| formula | case | theory | remark | Ru 3d5/2 BE shift from the substrate signal [eV] | Ru 3d5/2 BE shift from the substrate line (initial-state part only) [eV] | relaxation contribution to the Ru 3d5/2 chemical shift with respect to the substrate peak [eV] |
|---|---|---|---|---|---|---|
| clean (110)-oriented RuAl surface | surface Ru atom (bonded to 6 Al and 4 Ru, and to Cl of the adsorbate; level with the adsorbate-free surface's top heavy atom; one of 2 alike) beside reacted SOCl2 (split into OS (on Al and Ru) and 2 × Cl (on Al and Ru)), adsorbed at a surface density of 1.00 × 10¹⁴ per cm² | r2SCAN ΔSCF on r2SCAN+rVV10 geometries | its lab check passed, but had no case like this; other products may be lower | -0.03 | 0.08 | -0.11 |